Simulation summary

GGA-PBEsol gives MnCo2PtNi4 [P4/mmm] a mean atomic volume of 11.2 Å^3/atom.

PET-OMat-S (machine-learned potential) gives GeC2P4 [Pn-3m] a mean atomic volume of 66.9 Å^3/atom.

PET-OMat-S (machine-learned potential) predicts that InFe6Ta [P4/mmm, #123] has a mean atomic volume of 13.4 Å^3/atom.

GGA-PBEsol predicts that CuFe3 [Pm-3m, #221] has a mean atomic volume of 10.9 Å^3/atom.